{"formula": "CdIn2SnBi4", "sg": "I-42m", "xc": "r²SCAN+rVV10", "bulk modulus [GPa]": 38}
{"formula": "MgHf2Ta2C2", "sg": "R-3m", "xc": "r2SCAN", "volume [Å³/atom]": 15.9}
{"formula": "Mg4TeSe3", "sg": "R3m", "xc": "derived from diffusion Monte Carlo on cohesion (with LDA's fixed nodes) and from the RPA on formation and cohesion (on r²SCAN's orbitals)", "shortfall of the RPA's cohesive energy [eV per atom]": 0.21}
{"formula": "Rb12GaGe4TaS18", "sg": "Cm", "xc": "r²SCAN+rVV10", "bulk modulus [GPa]": 20}
{"formula": "Mg3IrO6", "sg": "P2_1/c", "xc": "r2SCAN", "density [g/cm³]": 5.93, "energy above competing phases [meV/atom]": 53, "cohesive energy [eV/atom]": 4.97}
{"formula": "MgTiNb2", "sg": "P4/nmm", "xc": "r2SCAN", "remark": "the magnetic order is undecided", "net magnetic moment [μB/atom]": 0.02}
{"formula": "MgSe", "sg": "P6_3/mmc", "case": "non-spin-polarized", "xc": "r²SCAN+rVV10", "calculated band gap [eV]": 2.66, "expt.": "MgSe (zincblende, F-43m): band gap 4.0 eV"}
{"formula": "NbCrP3", "sg": "P4/nmm", "xc": "r²SCAN+rVV10", "largest atomic moment [μB]": 2.64, "magnetisation [T]": 0.00, "size of the spin polarisation at Fermi level [%]": 0.00, "lead of parallel spins over the best other order [meV per magnetic atom]": -51}
{"formula": "V4MnFe3", "sg": "P4/mmm", "case": "(102) surface", "xc": "r2SCAN", "surface energy [J/m2]": 2.74}
{"formula": "Sn4TeS3", "sg": "Pm-3m", "xc": "r²SCAN+rVV10", "shear modulus [GPa]": 31, "Young's modulus [GPa]": 78}
{"formula": "Sc12Co7B16", "sg": "P6/mmm", "xc": "r2SCAN", "calculated band gap [eV]": 0.00}
{"formula": "MgGaAsPo", "sg": "R3m", "case": "(01-12) surface", "xc": "r2SCAN", "surface energy [J/m2]": 0.42}
{"formula": "Zr2Nb4Mn7", "sg": "R-3m", "xc": "r2SCAN", "largest atomic moment [μB]": 3.28, "magnetisation [T]": 0.00, "size of the spin polarisation at Fermi level [%]": 0.00}
{"formula": "KCN", "sg": "Cc", "xc": "r2SCAN", "formation energy [eV/atom]": -0.38, "expt.": "KCN (Fm-3m): formation enthalpy -113 kJ/mol (298 K)"}
{"formula": "Zn3AuInO5", "sg": "P3m1", "xc": "HSE06", "calculated band gap [eV]": 1.20}
{"formula": "Na2In3Bi3", "sg": "P3m1", "case": "(01-11) surface", "xc": "PBEsol", "surface energy [J/m2]": 0.37}
{"formula": "Cr2CuAs2", "sg": "P4/nmm", "xc": "r²SCAN+rVV10", "volume [Å³/atom]": 15.5}
{"formula": "CuZr2O5", "sg": "P2_1", "xc": "r2SCAN", "largest atomic moment [μB]": 0.59, "magnetisation [T]": 0.00, "lead of parallel spins over the best other order [meV per magnetic atom]": -57.9}
{"formula": "Fe3Zn3Ge4", "sg": "Im-3m", "xc": "r2SCAN", "net magnetic moment [μB/atom]": 0.00}
{"formula": "V2PdAu2", "sg": "C2/m", "xc": "r2SCAN", "calculated band gap [eV]": 0.00}
{"formula": "LaNbO3", "sg": "P-1", "xc": "r2SCAN", "density [g/cm³]": 6.51, "energy above competing phases [meV/atom]": 71, "cohesive energy [eV/atom]": 6.94}
{"formula": "RbCuS", "sg": "Cmcm", "xc": "r²SCAN+rVV10", "shear modulus [GPa]": 9, "Young's modulus [GPa]": 24}
{"formula": "Mn3Cu", "sg": "Pm-3m", "xc": "r2SCAN", "formation energy [eV/atom]": 0.02}
{"formula": "Cu3GaO3", "sg": "P1", "xc": "r2SCAN", "net magnetic moment [μB/atom]": 0.04}